crystal & system & functional & remark & energy of the transition state less that on the clean surface, both relative to the gas [eV] \\
\hline
HI* → H* + I* on N(CH3)2-precovered Mo(110) (4.5 N(CH3)2/nm²) & simulation cell of 1.12 nm² in the surface plane & RPBE//rev-vdW-DF2 & the layer rearranges into a higher form than its reference, and a lower one may exist; the clean surface was searched harder than the layer; the saddle is mainly another motion than the bond's breaking; the clean surface's value is doubtful & 1.14 \\
the reaction RuOF4* → RuF4* + O* on Ru(0001) precovered with 15.7 Zn per nm² & 1.02 nm² cell & r2SCAN+rVV10//rev-vdW-DF2 & the same calculation in rev-vdW-DF2 missed its lab check on clean surfaces' barriers; the barrier may be far too high, as the path may not begin at the reactant's lowest pose; it binds differently on the clean surface & 1.97 \\
the reaction H2* → 2 H* on Ir(211) precovered with 9.1 H per nm² & 1.09 nm² cell & r2SCAN+rVV10//rev-vdW-DF2 & the same calculation in rev-vdW-DF2 missed its lab check on clean surfaces' barriers; a stray imaginary mode, so a lower structure may lie near; the saddle is mainly another motion than the bond's breaking; the clean surface's value is doubtful & 0.00 \\
acac dissociation from adsorbed Rh(acac)(CO)2 into Rh(CO)2* + acac* on Al-precovered Rh(111) (11.4 Al/nm²) & 1.57 nm² cell, acac: acetylacetonate & r2SCAN+rVV10//rev-vdW-DF2 & the same calculation in rev-vdW-DF2 missed its lab check on clean surfaces' barriers; the layer has a lower arrangement that the search missed; the barrier may be far too high, as the path may not begin at the reactant's lowest pose; the surface itself rearranges; the layer rearranges into a higher form than its reference, and a lower one may exist; the search may have missed a lower arrangement of the layer; the slab's lower magnetic state isn't used; it binds differently on the clean surface & -1.17 \\